Calculated properties

crystal & case & theory & remark & log10 of the ZPE-corrected forward rate constant in s⁻¹ at 125 °C & log10 of the ZPE-corrected forward rate constant in s⁻¹ at 400 °C \\
\hline
O dangling bond (backed by one Si) near the interface of SiO2 on the polar faces of 4H-SiC & 3.3 Å into the amorphous SiO2 from interface 1, the Si face, (0001), of 4H-SiC against SiO2, total charge 0, reaction: O-H → bare O + H on a nearby anion & HISS + transition-state theory with a kT/h prefactor & one path at one site in one model; not checked against measurements & -21.5 & -7.2 \\